Ge on Al's site next to Zn on Al's site in α-Al2O3 (space group R-3c) (charge +1, spin 1/2, about C1 symmetry, nucleus: Zn with 6 O at 1.92 to 2.18 Å, part of the defect, 2.08 Å from the atom with the most spin) was studied in DD-PBE0 on HSE06 geometries (remark: the isotropic part lacks core polarization), where its a_iso(⁶⁷Zn) equals -82.4 MHz and its b(⁶⁷Zn) (hyperfine convention A∥ = a + 2b) equals -19.2 MHz.